First-principles data

r²SCAN run on (110)-oriented β-lutetium pyrosilicate surface, 10.6-Å-thick slab (remark: doubtful: it includes the strain energy of another functional's geometry) finished: γ_surf = 1.16 J/m²
LDA run on (110)-oriented cubic Co-Cu-Al compound CoCuAl surface in F-43m, 9.7-Å-thick slab (remark: doubtful: it includes the strain energy of another functional's geometry) finished: γ_surf = 1.61 J/m²
PET-OMat-S (machine-learned potential) run on hcp Al in P63/mmc, (10-10) surface, 12.4 Å film finished: γ_surf = 0.73 J/m²; vs measured: Al (phase not stated): mean surface energy 1.08 J/m² (at melting point)
PBE run on W2Ta in P-3m1, (10-10) surface, 7.9 Å film finished: γ_surf = 3.39 J/m²